Computed values

- Sb<sub>2</sub>TeS<sub>5</sub> [Cmcm]: r²SCAN+D4 theoretical density 3.67 g/cm3, energy relative to the most stable decomposition products 115 meV per atom